Simulation summary

Task: estimate the rev-vdW-DF2 result for Ni(iPr-dad)2 adsorbed on Ni(111) (iPr-dad: 1,4-diisopropyl-1,4-diazabutadiene).
Answer: shortest bond from adsorbate Ni to surface Ni 2.58 Å